DFT results

PdCu4In [#216], H_i^{0}, relative to the pure elements, supercell of 24 atoms by rev-vdW-DF2 (remark: doubtful: it includes the strain energy of another functional's geometry) => defect formation energy 0.44 eV